DFT results

We ran r2SCAN meta-GGA on Ni at the Ru(0001)/TiN(001) coincidence interface (Γ = 1/1.01 atoms/nm², 16:11 interface supercell, twisted by 4.3°, TiN lattice strained 3.1% and -0.2%) (remark: this method missed its lab check; an idealized interface, with no sites tried inside the TiN) and found that its ΔW_sep per solute atom (Rice-Wang), solute on the TiN fracture surface, negative for embrittlement is 2.84 eV and its segregation-induced change in W_sep per unit area (solute staying on the TiN fracture surface) is 0.45 J/m2.
When a surface Ta atom (bonded to 10 Ta, and to Cl of the adsorbate; level with the adsorbate-free surface's top heavy atom; one of 5 alike) beside the adsorbed product of the step SiH2Cl* → SiH2* + Cl* (earlier: SiH2Cl2 dissociates at its bond to Cl) on bare Ta(110) (coverage 0.81 per nm²) is calculated with r2SCAN+rVV10 (remark: the product may have lower forms), the minimum Ta–Ta bond length is 2.81 Å, the maximum Ta–Ta bond length is 3.42 Å and the Ta–Cl(ads) bond length is 2.58 Å.
We ran RPBE//r2SCAN+rVV10 on the removal of one surface atom as W(g) on initially unpassivated tungsten (110) surface with sulfur adsorbed to an areal density of 1.2 atoms/nm² (in-plane supercell area: 0.85 nm2) (remark: not checked against measurements; an upper bound) and found that its removal energy at the easiest site found, with any ligands taken from the surface is 9.03 eV.
We ran HSE06 on r2SCAN geometries on an O atom (bonded to 1 In, 2 Ga and 1 Zn; 2.55 Å from the defect) at interstitial H (charge -1; as H on metal; nearest metals Ga at 1.6 Å, Zn at 2.1 Å, In at 2.8 Å, Zn at 3.0 Å and Zn at 3.2 Å) in a-InGaZnO (In:Ga:Zn = 1:2:1) (remark: such values missed their lab check; a learned potential made the glass; usually not the lowest form at this charge) and found that its ¹⁷O quadrupolar coupling constant C_Q is 2.38 MHz.
We ran RPBE ΔSCF on r2SCAN+rVV10 geometries on a C atom (in a molecule with no bond to the surface; bonded to H, O and C) of intact adsorbed benzaldehyde on Ru(0001) with one fcc-bound H atom per top-layer Ru atom (adsorbed at a surface density of 0.99 × 10¹⁴ per cm²) (remark: its lab check passed, but had no case like this; a charge-transfer final state, so the main line may lie higher) and found that its BE(C 1s) relative to the Fermi edge with single-line experimental calibration is 285.55 eV.
When cerium-doped ZrO2 in the monoclinic P21/c structure (12.5% of cation sites, layer-by-layer filling of adjoining cation planes perpendicular to the ferroelectric phase's a axis) (Zr28Ce4O64 cell at its equilibrium lattice parameters) is calculated with DFT-LDA (remark: not checked against measurements), the tr(ε∞)/3 is 5.59.
We ran optB88-vdW on rev-vdW-DF2 geometries on an ordered monolayer of the carboxylic acid C19H38O2 (R-COOH → RCOO* + H*, R = octadecyl, H* on a surface anion) on pristine RuO2(110) (remark: not checked against measurements; r2SCAN+rVV10's magnetism here may be an artefact; a small difference, which magnifies errors; at one density or more, not every molecule is bonded to the surface; at one density or more, protons moved, so the layer isn't quite the equation's product; at one density or more, without spin, though the layer may be magnetic) and found that its differential reaction energy per molecule from 3.40 to 5.10 molecules/nm² (negative = favorable) is -2.6 eV.
We ran r2SCAN on r2SCAN+rVV10 geometries on an O atom (bonded to C; O-C 1.15 Å) of intact adsorbed Mo(CO)6 on clean MgO(100) surface (adsorbed at a surface density of 0.71 × 10¹⁴ per cm²) (remark: a bond of the surface opens) and found that its ground-state Bader charge of O is -1.16 e, its atoms-in-molecules (AIM) charge on O with the core vacancy present and its charge counted is -0.69 e and its increase in the adsorbate's Bader electron population with the core hole (an overestimate of the charge transfer) is 0.16.
When the etch step (*N)SiF3 + ClF3(g) → *N(ClF2) + SiF4(g) (ClF3 breaking the last Si-N back bond; once the site has reacted with 2 HF) on NH2/NH-terminated β-Si3N4(0001) (6.0 and 6.0 nm⁻², respectively) (in-plane supercell area: 1.50 nm2) is calculated with r2SCAN+rVV10, the bond length of the newly formed N–Cl bond in the product state is 1.60 Å.
We ran ωB97M-V//ωB97X-D3(BJ) on the metathesis reaction Ti(CH3)Cl3 + SiH2Cl2 → TiHCl3 + SiHCl2CH3 in the gas phase and found that its Eckart tunnelling factor κ at 100 °C for the highest TS is 1, its Eckart tunnelling factor κ at 200 °C for the highest TS is 1, its Eckart tunnelling factor κ at 300 °C for the highest TS is 1 and its Eckart tunnelling factor κ at 400 °C for the highest TS is 1.
When a Si atom (in Cl2Si; bonded to 2 Cl, and to O and Si of the surface) of reacted SiCl2 (turned into Cl2HOSi (with OH from the slab, on Si)) on Si(100)-2×1 surface saturated with H–Si–Si–OH dimers, all oriented the same way within a row (adsorbed at a surface density of 0.85 × 10¹⁴ per cm²) is calculated with PBEsol ΔSCF on r2SCAN+rVV10 geometries (remark: its lab check passed, but had no case like this; the surface is metastable, as it has a lower form; other products may be lower), the Si 2p3/2 BE (vs. E_vac of the adsorbate-free surface, one-point calibration to experiment) is 106.36 eV and the Si 2p3/2 core-level shift with respect to the substrate line is 2.65 eV.
We ran r2SCAN+rVV10 on a shorted capacitor of wurtzite Zn0.67Mg0.33O (0001) between Ru(0001) electrodes (8 cation planes thick, ordered alloy with zigzag chains of the rarer cation, hcp Ru strained to fit the film, abrupt single-domain model, at the interface that the polarization points away from) (remark: not checked against measurements) and found that its interlayer spacing between the last cation layer of the film and the first electrode layer is 2.73 Å, its out-of-plane buckling of the electrode's atomic layer adjacent to the film is 0.16 Å, its net Bader charge on the half of the electrode adjacent to the interface is 2.72 e/nm², its mean O Bader charge (outermost O sites of the film) is -1.30 e and its signed distance from the film's outermost cation plane to its outermost oxygen atom (outward positive) is 0.75 Å.
When the reaction O-H* + SnCl4 → O-SnCl3* + HCl (first ligand exchange) on hexagonal (wurtzite) ZnO(0001), hydroxylated with 5.6 bridging OH per nm² (computational cell spanning 1.08 nm^2) is calculated with HSE06-D3(BJ)//r2SCAN+rVV10 (remark: r2SCAN+rVV10 missed its lab check on barriers; other bonds change too; the polar slab has an unscreened field), the activation barrier from an intermediate is 1.56 eV, the saddle-point energy relative to the reactant asymptote is -2.11 eV, the Ea,rev from an intermediate is 1.15 eV and the overall activation energy (maximum energy increase from any state to any later state, including desorption) is 2.19 eV.
When diffusion of the interstitial H along the (103)[010] symmetric tilt grain boundary in C11b WSi2 is calculated with DFT (PBEsol) (remark: not checked against measurements), the segregation energy relative to the same defect in bulk WSi2 (negative = favourable) is -0.15 eV.
When a (111) slab in vacuum with 5 cation layers cut from bulk rhombohedral HfO2 (space group R3) (indexed on a 5.1 × 5.1 × 5.1 Å cell, with 2 × (O replaced by 2 F) on each face per 44 Å² cell, faces named by its polarization as cut) is calculated with PBEsol on r2SCAN+rVV10 geometries (remark: not checked against measurements; the film left that phase as it relaxed, and what it became depends on the search; rough, as the bare film leaves this phase), the ΔE per O → 2 F exchange vs. the bare slab (HF in, H2O out, negative if favorable) is -2.016 eV.
We ran rev-vdW-DF2//r2SCAN+rVV10 on SiH(NMe2)3 adsorbed on a free monolayer of WS2 (associative (non-dissociative) adsorption at 0.72 nm⁻²) (remark: not checked against measurements) and found that its energy of adsorption, negative when adsorption is favorable is -0.58 eV.